Simulation summary

compound	system	functional	remark	harmonic wavenumber (intensity-weighted mean) [cm-1]	harmonic wavenumber with D in place of H [cm-1]
α-cristobalite SiO2(101) with 4.9 single silanols per nm²	band of the Si-O stretch of OH bonded to Si (mixed with the motion of the slab's own bonds; bend of OH bonded to Si; the higher in wavenumber of 2 such; 3 modes per cell) at the reacting site before the step O-SiMe3* + [AlMe2(OiPr)]2 → O-Al2Me3(OiPr)2* + SiMe4 (earlier: SiMe3(NMe2) binds at O-H and loses NMe2 as HNMe2), 1.6 nm² cell	r²SCAN+rVV10	such values missed their lab check in r2SCAN+rVV10	961	935